Computed values

According to r2SCAN, La₂ZnGa₂ (C2/m, No. 12) has a saturation magnetization of 0.026 T and a spin polarization at EF of 42 %.